Calculated properties

Q: What does PBE0-D3(BJ)//ωB97X-D3(BJ) give for the gas-phase dissociation Se(NMe2)(OH) → Se(NMe2) + OH (remark: not checked against measurements)?
A: The D_0 is 2.48 eV.